First-principles data

Task: estimate the r²SCAN+rVV10 result for Ta2Si(112) grown on tetragonal ZrO2(100), fit 2.
Answer: shortest interatomic distance across the interface 1.86 Å and interface dipole Δ 1.22 eV

Q: What does r2SCAN give for tetragonal lanthanum rhodium germanide (La8RhGe5) (space group I-4, No. 82)?
A: The calculated energy gap is 0.00 eV.

Q: What does r²SCAN+rVV10 with HSE06 band edges give for Rh(100) on a monoclinic HfO2(10-1) substrate (remark: this method failed a lab check: a barrier's change between two metals on one substrate)?
A: The electron injection barrier is 2.56 eV and the hole injection barrier is 3.10 eV.

Q: What does r2SCAN give for a-SiO2/TeO_x/a-HfO2 (remark: a learned potential made the glass)?
A: The ΔVt is -0.907 V, the extra thickness is 3.68 Å and the energy per cation relative to the crystalline oxide is -0.143 eV.

Task: estimate the r²SCAN with HSE06 band edges result for InGaP2(110) contacted by W (remark: this method failed a lab check: a barrier's change between two contacts on one III–V crystal; this method failed a lab check: a barrier's change between two nitrides or other such compounds on Si or Ge).
Answer: electron injection barrier 0.682 eV and hole injection barrier 1.05 eV

Task: estimate the r²SCAN+rVV10 with HSE06 band edges result for In(001) on a HfO2(010) [Pbca] substrate (remark: this method failed a lab check: a barrier's change between two metals on one substrate).
Answer: electron injection barrier 1.44 eV and hole injection barrier 4.57 eV

Q: What does r²SCAN+rVV10 with HSE06 band edges give for the TeO2(100)/ScBO3(10-14) interface?
A: The VBO (TeO2 relative to ScBO3) is 1.09 eV and the CBO (TeO2 relative to ScBO3) is -1.10 eV.

Q: What does r²SCAN+rVV10 with HSE06 band edges give for the CaS(100)/Ca2ZnN2(001) interface?
A: The VBO (CaS relative to Ca2ZnN2) is -2.29 eV and the CBO (CaS relative to Ca2ZnN2) is -0.494 eV.